CdMn3Se2Te2 (R3m) by MACE-MPA-0 (machine-learned potential) (remark: not the ground state) -> formation enthalpy -0.34 eV per atom
orthorhombic Y₂ScIrGa₃Sn₂ (Amm2, #38) by SevenNet-0 (machine-learned potential) (remark: doubtful: it relaxed to a cell whose proportions differ from the given one's by over 8%) -> formation enthalpy -0.70 eV per atom
orthorhombic Nb₂Ga₃ (Cmcm, #63) by r2SCAN meta-GGA -> formation enthalpy -0.20 eV per atom
rhombohedral CaIn₂GeO₆ (R-3, #148) by SCAN (remark: doubtful: it includes the strain energy of another functional's geometry) -> formation enthalpy -2.12 eV per atom
tetragonal RbAgF₃ (I4/mcm, #140) by DFT (PBEsol) -> formation enthalpy -1.88 eV per atom
hexagonal K₂AgAuS₂ (P-6m2, #187) by WC -> formation enthalpy -0.65 eV per atom
trigonal Ti₂Co₄Al₃ (P-3m1, #164) by DFT-LDA (remark: doubtful) -> formation enthalpy -0.59 eV per atom
rhombohedral La₂SeH₄ (R-3m, #166) by RPA@r2SCAN (remark: doubtful: it includes the strain energy of another functional's geometry) -> formation enthalpy -1.08 eV per atom
Sn4Se3S (C2) by DFT (PBEsol) -> formation enthalpy -0.30 eV per atom
VNb3C2N2 (P3m1) by r2SCAN+rVV10 -> formation enthalpy -0.81 eV per atom
tetragonal MgCu₂HfSe₄ (I-4, #82) by PET-OMAD-S (machine-learned potential) -> formation enthalpy -0.71 eV per atom
Ni4In (Imma) by DFT-LDA (remark: doubtful: it includes the strain energy of another functional's geometry) -> formation enthalpy 0.03 eV per atom
tetragonal TiW₂Cu (P4mm, #99) by HSE06 hybrid DFT (remark: doubtful: it includes the strain energy of another functional's geometry) -> formation enthalpy 0.16 eV per atom
monoclinic SrCd₂Sn₂ (P2₁/m, #11) by HSE06 hybrid DFT -> formation enthalpy -0.36 eV per atom
hexagonal WCu₅ (P-62m, #189) by DFT (PBEsol) -> formation enthalpy 0.26 eV per atom
orthorhombic BaPbSn₂O₆ (Amm2, #38) by DFT (PBEsol) -> formation enthalpy -1.91 eV per atom
monoclinic HfVSeTe₃ (Pm, #6) by DFT (PBEsol) (remark: doubtful: it includes the strain energy of another functional's geometry) -> formation enthalpy -0.64 eV per atom
trigonal Cr₂Mn₄Al₃ (P-3m1, #164) by PET-OMat-S (machine-learned potential) -> formation enthalpy -0.18 eV per atom
trigonal BaHfTa₂O₈ (P-3m1, #164) by HSE06 hybrid DFT -> formation enthalpy -3.17 eV per atom
orthorhombic PtCuNi₂Al₄ (Amm2, #38) by DFT (PBEsol) -> formation enthalpy -0.64 eV per atom
Sn2PbCdSe4 (Cmmm) by PET-OMat-S (machine-learned potential) -> formation enthalpy -0.48 eV per atom
orthorhombic GeSSe (I2₁2₁2₁, #24) by r2SCAN meta-GGA -> formation enthalpy -0.36 eV per atom
rhombohedral GeGa₂Te₄ (R-3m, #166) by PET-OMAD-S (machine-learned potential) (remark: doubtful: it includes the strain energy of another functional's geometry) -> formation enthalpy -0.16 eV per atom
tetragonal Zr₂Co₃NiSi₄ (P-4m2, #115) by r2SCAN meta-GGA (remark: doubtful) -> formation enthalpy -0.78 eV per atom